First-principles data

## barium strontium niobium oxide (BaSr$_2$Nb$_2$O$_8$) (R3m)
r²SCAN results
density: 4.882 g/cm3
avg. NN distance r$_{NN}$: 1.997 angstrom
unit-cell edge length a: 5.986 angstrom
unit-cell parameter c: 20.59 angstrom
mean interatomic distance between barium and its 4 nearest neighbouring atoms: 2.593 angstrom
mean interatomic distance between strontium and its 4 nearest neighbouring atoms: 2.601 angstrom

## delafossite AgAlO2 (R-3m), As substituting for Ag, 1 in 7
r2SCAN+rVV10 results
remark: doubtful: differences from other cells or methods may come from unequal k-meshes, smearings or other settings
maximum local spin moment: 0.402 μ_B

## pentaniobium trisilicide (Fmmm), Pt$_{Nb}$ (11-fold site), site fraction 1/20
TM results
electronic density of states near the Fermi level (within about 0.4 eV): 0.434 states/eV per atom

## ordered Li$_2$S$_{0.5}$Se$_{0.5}$ (P4/mmm)
HSE06 results
computed bandgap: 3.88 eV

## YPd$_8$Cu$_4$ intermetallic (C2/m), neutral v$_{Pd}$ (14-fold site), 26-atom supercell
r2SCAN-L results
electronic density of states near the Fermi level (within about 0.4 eV): 0.773 states/eV per atom

## θ-TaN (P-6m2)
rev-vdW-DF2 results
electronic density of states near the Fermi level (within about 0.4 eV): 0.062 states/eV per atom

## LuFeNO(110) (P4/mmm), 6.9 Å slab
PET-OMat-S (machine-learned potential) results
surface energy γ: 0.84 J/m^2

## gadolinium phosphide (GdP$_5$) (P2$_1$/m), (001) surface plane, 5.2 Å slab
PBEsol+SOC results
maximum local spin moment: 6.622 μ_B
maximum absolute local orbital moment: 0.140 μ_B

## TiIrAl$_2$ intermetallic (I$\bar{4}$m2), (100) surface plane, 11.7 Å slab
r²SCAN results
avg. NN distance r$_{NN}$: 2.618 angstrom
vertical distance between the film's topmost and bottommost nuclei: 9.953 angstrom
minimum distance between any two atoms: 2.550 angstrom

## CoPt$_2$Al$_4$ intermetallic (R$\bar{3}$m), (0001) surface plane, 6.8 Å slab
r²SCAN results
computed bandgap: 0.00 eV

## SrAuIn intermetallic (Pnma), (100) surface plane, 11.5 Å slab
r²SCAN results
work function φ: 3.80 eV

## SrPtZn intermetallic (P4/nmm), (100) surface plane, 10.8 Å slab
rev-vdW-DF2 results
electronic density of states near the Fermi level (within about 0.2 eV): 0.374 states/eV per atom